{"compound": "wurtzite LiCl (101̄0)", "system": "13.6 Å film", "method": "PBE+D3(BJ)", "surface formation energy [J m⁻²]": 0.38}
{"compound": "K₃B₂Ta₂NbO₁₂", "space_group": "Amm2", "system": "Bᵢ× center, 40-atom cell", "method": "PW91", "calculated largest energy gap near the Fermi level [eV]": 2.005, "calculated energy gap between occupied and unoccupied states [eV]": 0.000}
{"compound": "RuNiSi₄", "space_group": "P4/mmm", "method": "DFT-PBEsol", "enthalpy of formation [eV per atom]": -0.42}
{"compound": "WSeS", "space_group": "C2/m", "system": "sheet, 1 layer", "method": "DFT (LDA)", "ionisation energy [eV]": 5.59}
{"compound": "GaAs", "space_group": "I-4m2", "system": "S substituting for As, under -3% of biaxial strain in the (001) plane, 1 in 16", "method": "PBE+D3", "remark": "doubtful: it includes the strain energy of another functional's geometry", "substitutional energy [eV]": 0.05}
{"compound": "Ca₂NCl", "space_group": "R3̄m", "system": "Si_{N} center, 1 in 7", "method": "DFT (r2SCAN)", "substitutional energy [eV]": 4.29}
{"compound": "CrB-type MoB (001)", "system": "10.7 Å film", "method": "DFT-PBEsol", "calculated VBM–CBM gap [eV]": 0.00, "lab value": "bulk MoB (β, Cmcm): band gap = 0 eV (metallic, no gap)"}
{"compound": "CoNi₃Si₈", "space_group": "Pmmm", "system": "Co_{Si}× center (next to 4 Ni), 24-atom cell, from the pure elements", "method": "DFT-PBEsol", "energy of formation [eV]": 0.62}